Relaxed structures from a DFT study of these cases:
- the step along [-12-10] (that of faces tilted towards (0001)) on the (10-11) surface of Co (P63/mmc); unreconstructed, terrace ending in a close pair of planes, one layer high, from the vicinal (20-23) surface with terraces 10.0 Å wide
- the (20-23) surface of Co (P63/mmc); unreconstructed, terrace ending in a close pair of planes, vicinal to (10-11)

They can include metastable forms, forms that only their symmetry keeps from distorting, and reference structures, such as a clean host or a free molecule. Many lattices were held, and may come from another functional.

A slab (42 Co atoms, net moment 67.8 μB), relaxed in PBEsol:
42
Lattice="2.4539 0 0 1.2269 10.1683 0 0 0 29.2" pbc="T T F"
Co 2.454 0.653 6.111
Co 1.227 2.611 6.695
Co 1.227 4.994 6.853
Co 2.454 7 7.51
Co 2.454 9.388 7.582
Co 2.454 1.229 8.331
Co 2.454 3.677 8.477
Co 1.227 5.663 9.127
Co 1.227 8.086 9.278
Co 2.454 10.064 9.953
Co 1.227 2.348 10.125
Co 2.454 4.33 10.815
Co 2.454 6.761 10.944
Co 1.227 8.742 11.627
Co 2.454 1.002 11.763
Co 1.227 2.985 12.464
Co 1.227 5.428 12.603
Co 2.454 7.413 13.286
Co 2.454 9.842 13.425
Co 2.454 1.657 14.116
Co 2.454 4.091 14.256
Co 1.227 6.078 14.944
Co 1.227 8.512 15.084
Co 1.227 0.326 15.775
Co 1.227 2.755 15.914
Co 2.454 4.74 16.597
Co 2.454 7.183 16.736
Co 1.227 9.166 17.437
Co 2.454 1.426 17.573
Co 1.227 3.407 18.256
Co 1.227 5.838 18.385
Co 2.454 7.82 19.075
Co 1.227 0.104 19.247
Co 2.454 2.082 19.922
Co 2.454 4.506 20.073
Co 1.227 6.491 20.723
Co 1.227 8.939 20.869
Co 1.227 0.781 21.618
Co 1.227 3.168 21.69
Co 2.454 5.174 22.347
Co 2.454 7.557 22.505
Co 1.227 9.515 23.089

A slab (30 Co atoms, net moment 48.6 μB), relaxed in PBEsol:
30
Lattice="2.4539 0 0 1.2269 10.1683 0 0 0 24.3" pbc="T T F"
Co 2.454 3.74 6.144
Co 1.227 5.689 6.735
Co 1.227 8.078 6.893
Co 2.454 10.083 7.541
Co 1.227 2.305 7.613
Co 2.454 4.308 8.372
Co 2.454 6.758 8.513
Co 1.227 8.744 9.157
Co 2.454 1.002 9.308
Co 1.227 2.976 9.991
Co 1.227 5.429 10.162
Co 2.454 7.415 10.845
Co 2.454 9.843 10.977
Co 2.454 1.65 11.66
Co 2.454 4.087 11.798
Co 1.227 6.081 12.502
Co 1.227 8.518 12.64
Co 1.227 0.325 13.323
Co 1.227 2.753 13.455
Co 2.454 4.739 14.138
Co 2.454 7.193 14.309
Co 1.227 9.166 14.992
Co 2.454 1.424 15.143
Co 1.227 3.411 15.787
Co 1.227 5.86 15.928
Co 2.454 7.863 16.687
Co 1.227 0.085 16.759
Co 2.454 2.091 17.407
Co 2.454 4.479 17.565
Co 1.227 6.428 18.156

A slab (42 Co atoms, net moment 67.9 μB), relaxed in PBEsol:
42
Lattice="2.4539 0 0 1.2269 10.1683 0 0 0 28.7" pbc="T T F"
Co 1.84 0.409 6.102
Co 1.84 2.795 6.202
Co 0.613 4.795 6.847
Co 3.067 7.193 6.995
Co 1.84 9.177 7.615
Co 0.613 1.46 7.808
Co 1.84 3.454 8.472
Co 1.84 5.878 8.618
Co 3.067 7.859 9.291
Co 1.84 0.109 9.444
Co 0.613 2.116 10.143
Co 0.613 4.549 10.284
Co 1.84 6.533 10.967
Co 1.84 8.959 11.106
Co 1.84 0.776 11.793
Co 1.84 3.211 11.934
Co 3.067 5.2 12.626
Co 3.067 7.63 12.77
Co 1.84 9.618 13.451
Co 0.613 1.882 13.588
Co 1.84 3.869 14.28
Co 1.84 6.299 14.42
Co 3.067 8.286 15.112
Co 1.84 0.55 15.249
Co 0.613 2.538 15.93
Co 0.613 4.968 16.074
Co 1.84 6.957 16.766
Co 1.84 9.392 16.907
Co 1.84 1.209 17.594
Co 1.84 3.635 17.733
Co 3.067 5.619 18.416
Co 3.067 8.052 18.557
Co 1.84 10.059 19.256
Co 0.613 2.309 19.409
Co 1.84 4.29 20.082
Co 1.84 6.715 20.228
Co 3.067 8.709 20.892
Co 1.84 0.992 21.085
Co 0.613 2.976 21.705
Co 3.067 5.373 21.853
Co 1.84 7.373 22.498
Co 1.84 9.76 22.598

A slab (30 Co atoms, net moment 48.6 μB), relaxed in PBEsol:
30
Lattice="2.4539 0 0 1.2269 10.1683 0 0 0 23.7" pbc="T T F"
Co 1.84 3.503 6.094
Co 1.84 5.882 6.199
Co 3.067 7.876 6.834
Co 1.84 0.106 6.987
Co 0.613 2.098 7.602
Co 0.613 4.548 7.804
Co 1.84 6.542 8.468
Co 1.84 8.957 8.606
Co 1.84 0.776 9.273
Co 1.84 3.193 9.43
Co 3.067 5.203 10.137
Co 3.067 7.638 10.279
Co 1.84 9.62 10.949
Co 0.613 1.874 11.088
Co 1.84 3.863 11.775
Co 1.84 6.306 11.925
Co 3.067 8.294 12.612
Co 1.84 0.549 12.751
Co 0.613 2.53 13.421
Co 0.613 4.966 13.563
Co 1.84 6.975 14.27
Co 1.84 9.393 14.427
Co 1.84 1.212 15.094
Co 1.84 3.627 15.232
Co 3.067 5.62 15.896
Co 3.067 8.071 16.098
Co 1.84 10.062 16.713
Co 0.613 2.293 16.866
Co 1.84 4.286 17.501
Co 1.84 6.666 17.606
